cubic Y<sub>2</sub>O<sub>3</sub>, substitutional nitrogen impurity at the oxygen site complexed with hydrogen at an interstitial site, charge -1, spin 1/2, about C1 symmetry, nucleus: Y with 5 O at 2.24 to 2.39 Å, 1 N at 2.43 Å and 1 H at 2.53 Å, with the most spin by r²SCAN on HSE06 geometries (remark: hardly checked against measurements for such a metal; this charge is never the stable one; the orbital term is left out, and may be large; the isotropic part lacks core polarization) => A<sub>iso</sub>(⁸⁹Y) -27.1 MHz, axial component b of the ⁸⁹Y hyperfine tensor (where A∥ = a + 2b) -3.87 MHz